| formula | space group | case | expt. | theory | remark | result |
|---|---|---|---|---|---|---|
| La₂ScTiO₆ | #87 | - | - | HSE06 | - | net magnetic moment μ 0.10 Bohr magnetons per atom |
| TiTa₂NbC₄ | #10 | Hf substituting for Ta (site 2 of 2), with 12.5% hafnium | - | PBEsol | - | electronic density of states near the Fermi level (within about 0.4 eV) 0.321 states/eV per atom |
| Sc₅InN₆ | #12 | - | - | LDA | doubtful: it includes the strain energy of another functional's geometry | E_f -1.97 eV atom⁻¹ |
| HfZr | #187 | (11-20) slab, film 4.8 angstroms in thickness | - | PBEsol | - | E_surf 1.90 J/m² |
| Ni₂GeSi | #31 | (100) slab, film 10.1 angstroms in thickness | - | PBE | doubtful: it includes the strain energy of another functional's geometry | E_surf 1.60 J/m² |
| NiFe | R-3m | (11-20) surface, 3.8 Å film | - | PET-OMat-S (machine-learned potential) | - | E_surf 2.30 J/m² |
| KCdSb | P4/nmm | (100) surface, 19.2 Å film | - | HSE06 | - | conduction band minimum below the vacuum level 2.66 eV |
| In | Im-3m | (110) surface, 7.9 Å film | In (I4/mmm): mean surface energy 0.63 J/m² (generally measured just below melting point) | PBE | doubtful: it includes the strain energy of another functional's geometry | E_surf 0.24 J/m² |
| Ga₂AlP₂As | #8 | (010) slab, film 7.8 angstroms in thickness | - | PET-MAD-S 1.6 (machine-learned potential) | - | E_surf 0.85 J/m² |
| galena (PbS) | - | (001) slab, film 6.0 angstroms in thickness | bulk PbS (rocksalt, Fm-3m): smallest direct gap 0.41 eV (300 K) | PBE0@PBE | - | calculated min. direct gap 2.958 eV |
| CoAl₆ | #139 | - | - | EAM (force field) | without LO-TO splitting | highest-frequency Γ mode without LO–TO splitting 291 1/cm |
| Sn2CGe | R3m | (11-20) surface, 7.8 Å film | - | PBEsol | - | calculated E_g 0.15 eV |
| AlN | F-43m | (110) surface, 9.3 Å film | - | LDA | doubtful: it includes the strain energy of another functional's geometry | E_surf 2.56 J/m² |
| V₃GeN | #63 | (110) slab, film 8.6 angstroms in thickness | - | r2SCAN | - | electronic density of states near the Fermi level (within about 0.2 eV) 0.786 states/eV per atom |
| CuAgI₂ | #115 | - | - | PBEsol | doubtful | static dielectric constant ε_0 7.7 |
| Cr3AlO4Cl4 | Amm2 | - | - | rev-vdW-DF2 | - | unit-cell edge length a 3.813 angstrom; lattice parameter b 6.353 angstrom; unit-cell parameter c 15.43 angstrom; ρ 3.455 g/cc; mean nearest-neighbour distance 2.072 angstrom; average interlayer distance d 7.713 angstrom |
| Al4As3P | P63mc | - | - | GFN1-xTB (tight binding) | - | Γ-point frequency of the computational cell's topmost phonon branch 399.8 1/cm; mixing energy relative to AlAs and AlP in the P63mc structure -20.64 meV/atom |
| In₂AlGaO₆ | #8 | - | - | LDA | - | mixing energy relative to InGaO₃ and InAlO₃ in the C2/m structure 4.950 meV/atom |
| In₃AlGa₂P₃As₃ | #157 | (10-10) slab, film 6.2 angstroms in thickness | - | PBE | - | E_surf 0.44 J/m² |
| Na2TaVO6 | R3 | - | - | LDA | - | ρ 5.757 g/cc; mean nearest-neighbour distance 1.921 angstrom; unit-cell edge length a 5.319 angstrom; unit-cell parameter c 13.20 angstrom; average nearest-neighbor distance around Na (CN = 3) 2.343 angstrom |
| Cs₂BiSbO₄ | #5 | - | - | PBEsol | doubtful: it includes the strain energy of another functional's geometry | E_f -1.48 eV atom⁻¹ |
| AlBP₂ | #8 | (010) slab, film 5.0 angstroms in thickness | - | PBE | - | calculated E_g 0.00 eV |
| Sb₄Se₃Te₃ | #6 | Br substituting for Te (site 1 of 3), 1 in every 12 substituted | - | PBE+D3(BJ) | doubtful | substitution energy E_sub -0.53 eV |
| SnPbGe2Si20 | P1 | - | - | PBE | doubtful: it includes the strain energy of another functional's geometry | E_f 0.09 eV atom⁻¹ |